First-principles data

At the r²SCAN+rVV10 with independent particles and HSE06's gap, at long wavelengths level, Cs2Li2HfTe4 [C222] (gap: HSE06, wavelength: 589, thickness: 500) shows an independent-particle refractive index in the long-wavelength limit of 2.23 and a long-wavelength birefringence in the independent-particle approximation of 0.009.

According to r²SCAN+U with independent particles and HSE06's gap, at long wavelengths, manganese molybdenum oxide (MnMo2O4) [R-3m, No. 166] (gap: HSE06, wavelength: 589, thickness: 500) has an independent-particle refractive index in the long-wavelength limit of 2.24 and a long-wavelength birefringence in the independent-particle approximation of 0.039.

At the r²SCAN with independent particles and HSE06's gap, at long wavelengths level, vacancy-ordered double perovskite Cs2PdI6 (gap: HSE06, wavelength: 589, thickness: 500) shows an independent-particle refractive index in the long-wavelength limit of 2.62 and a long-wavelength birefringence in the independent-particle approximation of 0.000.

According to r²SCAN+rVV10 with independent particles and HSE06's gap, at long wavelengths, strontium tin selenide (Sr3SnSe4) [R3m, No. 160] (gap: HSE06, wavelength: 589, thickness: 500) has an independent-particle refractive index in the long-wavelength limit of 2.70 and a long-wavelength birefringence in the independent-particle approximation of 0.016.

According to r²SCAN with independent particles and HSE06's gap, at long wavelengths, potassium copper hafnium sulfide (KCuHfS3) [Cmcm, No. 63] (gap: HSE06, wavelength: 589, thickness: 500) has an independent-particle refractive index in the long-wavelength limit of 2.54 and a long-wavelength birefringence in the independent-particle approximation of 0.359.

At the r²SCAN+rVV10 with independent particles and HSE06's gap, at long wavelengths level, Rb2AgInCl6 double perovskite (gap: HSE06, wavelength: 589, thickness: 500) shows an independent-particle refractive index in the long-wavelength limit of 1.81 and a long-wavelength birefringence in the independent-particle approximation of 0.000.

At the r²SCAN+U with independent particles and HSE06's gap, at long wavelengths level, vanadium sesquioxide (V2O3) [P2_1/m, No. 11] (gap: HSE06, wavelength: 589, thickness: 500) shows an independent-particle refractive index in the long-wavelength limit of 2.13 and a long-wavelength birefringence in the independent-particle approximation of 0.315.

According to r²SCAN+U with independent particles and HSE06's gap, at long wavelengths, potassium manganese vanadium oxide (KMnVO4) [P321, No. 150] (gap: HSE06, wavelength: 589, thickness: 500) has an independent-particle refractive index in the long-wavelength limit of 1.87 and a long-wavelength birefringence in the independent-particle approximation of 0.022.

At the r²SCAN with independent particles and HSE06's gap, at long wavelengths level, lanthanum(III) selenide (La2Se3) [P-3m1, No. 164] (gap: HSE06, wavelength: 589, thickness: 500) shows an independent-particle refractive index in the long-wavelength limit of 2.63 and a long-wavelength birefringence in the independent-particle approximation of 0.047.

At the r²SCAN with independent particles and G0W0's gap, at long wavelengths level, Ca3As4 [Fdd2] (gap: G0W0, wavelength: 589, thickness: 500) shows an independent-particle refractive index in the long-wavelength limit of 3.30 and a long-wavelength birefringence in the independent-particle approximation of 0.544.

According to r²SCAN+D4 with independent particles and HSE06's gap, at long wavelengths, Zn2GaSbN4 [Pmn21] (gap: HSE06, wavelength: 589, thickness: 500) has an independent-particle refractive index in the long-wavelength limit of 2.39 and a long-wavelength birefringence in the independent-particle approximation of 0.035.

According to r²SCAN+D4 with independent particles and HSE06's gap, at long wavelengths, LaTeI [P2_1/c, No. 14] (gap: HSE06, wavelength: 589, thickness: 500) has an independent-particle refractive index in the long-wavelength limit of 2.53 and a long-wavelength birefringence in the independent-particle approximation of 0.161.